DFT results

compound	method	remark	electron injection barrier [eV]	hole injection barrier [eV]
I4/mcm Co2B(101) on Fd-3m Ge(100)	r2SCAN+rVV10 with HSE06 band edges	this method failed a lab check: a barrier's change between two metals on one substrate	0.59	0.08